DFT results

Co2NiGa3 (P-3m1)
functional: r2SCAN
ρ_calc: 9.03 g/cc
E_coh per atom: 4.02 eV per atom
DOS at the Fermi level: 0.309 per eV per atom

Tl3InCl4 (Pm-3m)
functional: r2SCAN+rVV10
heat of formation: -1.11 eV per atom